Calculated properties

DFT (PBEsol) gives magnesium and zirconium co-doped AlN, hexagonal BN-like polymorph with planarity enforced, 16.7% and 16.7% of cation sites respectively (σ = 0, single SQS configuration, Al32Mg8Zr8N48) (remark: the same calculation in HSE06 missed its lab check) a theoretical band gap (counting any defect levels) of 0.93 eV.

HSE06 on r2SCAN+rVV10 geometries gives monoclinic HfO2 in P21/c symmetry with an Zr fraction of 75% on the cation sites, dopants occupying neighbouring cation planes in turn, the planes normal to c of the polar phase (Zr24Hf8O64 supercell, zero stress) a theoretical band gap (counting any defect levels) of 5.30 eV.

HSE06 on r2SCAN+rVV10 geometries gives zinc blende Al0.67Sc0.33N doped with 4.17% Gd on the cation sites (σ = 0, single SQS configuration, Al30Sc16Gd2N48) (remark: this method missed its lab check; 4f levels left out) a theoretical band gap (counting any defect levels) of 3.78 eV.

r2SCAN meta-GGA gives wurtzite AlN alloyed with Mg and Ti at 8.33% and 8.33% of the cation sites, respectively ((0001)-oriented film at -2% biaxial strain, single Al40Mg4Ti4N48 special quasirandom structure) (remark: the same calculation in HSE06 missed its lab check) a theoretical band gap (counting any defect levels) of 2.36 eV.

optB86b-vdW predicts that 1L-WSSe on 1L-MoSe2 (AbA/CaC, S-W-Se bottom to top) (stacking listed bottom to top, anions in uppercase, layers strained to a common in-plane lattice constant) (remark: not checked against measurements) has a theoretical band gap of 1.08 eV.

HSE06 hybrid DFT predicts that wurtzite AlN with Gd on 16.7% of the cation sites (stress-free, one quasi-random Al40Gd8N48 cell) (remark: this method missed its lab check; 4f levels left out) has a theoretical band gap (counting any defect levels) of 4.45 eV.

HSE06 hybrid DFT gives Ba,W-codoped polar orthorhombic ZrO2 (Pca2₁) with 6.25% Ba and 6.25% W on the cation sites (σ = 0, single SQS configuration, Zr28Ba2W2O64) (remark: not checked against measurements; the polar phase is strongly distorted) a theoretical band gap (counting any defect levels) of 4.20 eV.

r2SCAN+rVV10 gives tetragonal (P42/nmc) ZrO2:Ni with Ni at a cation-site fraction of 6.25% and compensating V_O at an O-site fraction of 3.12% (σ = 0, single SQS configuration, Zr30Ni2O62) (remark: not checked against measurements) a theoretical band gap (counting any defect levels) of 2.87 eV.

HSE06 on r2SCAN+rVV10 geometries gives a 5-layer stack of WSe2 in AbA CaC BcB AbA BaB stacking (stacking listed bottom to top, anions in uppercase) (remark: not checked against measurements) a theoretical band gap of 1.61 eV.

r2SCAN meta-GGA gives Ca/Ti co-doped rocksalt AlN with 16.7% Ca and 16.7% Ti on the cation sites (σ = 0, single SQS configuration, Al32Ca8Ti8N48) (remark: the same calculation in HSE06 missed its lab check) a theoretical band gap (counting any defect levels) of 1.39 eV.

HSE06 on r2SCAN+rVV10 geometries gives vacancy-compensated B-doped Pca2₁ ZrO2, B on 6.25% of cation sites and vacancies on 1.56% of O sites (σ = 0, single SQS configuration, Zr30B2O63) (remark: not checked against measurements) a theoretical band gap (counting any defect levels) of 5.24 eV.

HSE06 on r2SCAN+rVV10 geometries gives Co-doped antipolar orthorhombic Pbca Hf0.5Zr0.5O2 with 6.25% Co on the cation sites and 3.12% charge-compensating O vacancies on the O sites (σ = 0, single SQS configuration, Hf15Zr15Co2O62) (remark: not checked against measurements) a theoretical band gap (counting any defect levels) of 4.35 eV.